Computed values

compound  symmetry  method  result
TaBaSe3  P63/mmc  r²SCAN+rVV10  degree of current spin polarization (negative when minority-spin dominated) 0.00 %; rms Fermi velocity 4.74 10⁵ m/s; minimum plasma frequency over all directions 1.61 eV; ρλ 47.4 10⁻¹⁶ Ω m²; ρλ along the best axis 27.5 10⁻¹⁶ Ω m²; resistivity times electron mean free path along the axis where the product is largest 73.9 10⁻¹⁶ Ω m²
Al3Cu2  P-3m1  r2SCAN meta-GGA  degree of current spin polarization (negative when minority-spin dominated) 0.00 %; minimum plasma frequency over all directions 5.79 eV; ħω_p (largest principal component) 6.42 eV; ρλ 14.0 10⁻¹⁶ Ω m²; ρλ along the best axis 13.3 10⁻¹⁶ Ω m²; resistivity times electron mean free path along the axis where the product is largest 15.5 10⁻¹⁶ Ω m²